With DFT-PBEsol, we obtain for an isolated sheet of cupric sulfide a lattice constant a of 4.426 Å, a mean distance to the nearest neighbour of 2.270 Å, a height between the outermost atoms of 1.011 Å and a mean distance from S to its 4 nearest neighbours of 2.270 Å.
Calculations on the (100) surface of monoclinic CoCu in C2/m, #12 (4.0 Å thick) with DFT-PBEsol yield a density of states within about 0.2 eV of the Fermi level of 0.936 states/eV per atom, a spin polarisation near the Fermi level of -63.84 % and a largest spin moment on one atom of 1.652 μB.